Calculated properties

BaCaHgBi2 in Cmc21, (010) surface, 9.3 Å film / vdW-DF-cx (remark: doubtful: it includes the strain energy of another functional's geometry) / surface formation energy 0.58 J m⁻²